Simulation summary

AuCu<sub>4</sub>Y(100) slab (F-43m, no. 216), terminated by a half-occupied layer of Au over 2 Cu
functional: r²SCAN
scalar surface stress ½ Tr f (positive if tensile): 0.8 N/m

Ag<sub>2</sub>BeSe<sub>4</sub>Sn (I-4, no. 82), point defect Al<sub>Be</sub>, in the growth regime where the defect forms most readily
functional: r2SCAN+rVV10 with HSE06 band edges
E<sub>form</sub> (E<sub>F</sub> at midgap): 0.27 eV

FMoO<sub>4</sub>Tm (C2/m, no. 12), point defect H<sub>i</sub>
functional: r2SCAN with HSE06 band edges
unpaired-electron count n<sub>unp</sub> at a net charge of +1: 0.00
unpaired-electron count n<sub>unp</sub> at a net charge of 0: 1
unpaired-electron count n<sub>unp</sub> at a net charge of -1: 0.00

zinc-blende gallium(III) arsenide (F-43m, no. 216), (Sn<sub>Ga</sub>–Cu<sub>Ga</sub>) defect complex
functional: r²SCAN
association energy (energy released on pairing) for Cu<sub>Ga</sub>′ + Sn<sub>Ga</sub><sup>•</sup> → (Cu<sub>Ga</sub>–Sn<sub>Ga</sub>)<sup>×</sup>: 0.37 eV
association energy (energy released on pairing) for Cu<sub>Ga</sub>′′ + Sn<sub>Ga</sub><sup>•</sup> → (Cu<sub>Ga</sub>–Sn<sub>Ga</sub>)′: 0.59 eV

beta-tellurium dioxide(100) slab, terminated by Te over O, from the bulk band edges
functional: r2SCAN+rVV10
IP: 5.2 eV

Ga(IO3)3 (P63), (11-20) surface, ending in half a plane of Ga over O, from the bulk band edges
functional: HSE
CBM depth below vacuum: 3.9 eV

As<sub>2</sub>GeTe<sub>4</sub>(10-110) slab (R-3m, no. 166), terminated by Te over As
functional: r2SCAN+rVV10
scalar surface stress ½ Tr f (positive if tensile): 0.0 N/m

BeO<sub>3</sub>Zn<sub>2</sub>(110) slab (Imm2, no. 44), terminated by a half-occupied layer of O over Zn, from the bulk band edges
functional: HSE
CBM depth below vacuum: 3.0 eV

HfZr3Ru4 (R-3m), (0001) surface, ending in half a plane of Zr over Ru, Zr, Ru and Hf
functional: r²SCAN
scalar surface stress ½ Tr f (positive if tensile): 2.0 N/m

Bi<sub>2</sub>ClErO<sub>4</sub> (P4/mmm, no. 123), point defect H<sub>i</sub>, in the growth regime where the defect forms most readily
functional: r2SCAN with HSE06 band edges
ΔE<sub>f</sub>(q = +1) with the Fermi energy at the VBM: -0.97 eV
ΔE<sub>f</sub>(q = 0) with the Fermi energy at the VBM: 1.47 eV
ΔE<sub>f</sub>(q = -1) with the Fermi energy at the VBM: 4.67 eV

olivine-type GeMg<sub>2</sub>S<sub>4</sub>, point defect Fe<sub>Mg</sub>, position 4a, x/a = 0, y/b = 0, z/c = 0
functional: r2SCAN with HSE06 band edges
unpaired-electron count n<sub>unp</sub> at a net charge of +1: 5
unpaired-electron count n<sub>unp</sub> at a net charge of 0: 4
unpaired-electron count n<sub>unp</sub> at a net charge of -1: 3

TbMgCo4 (F-43m), (111) surface, ending in Co over Mg
functional: r²SCAN
E<sub>vac</sub> − E<sub>F</sub>: 3.5 eV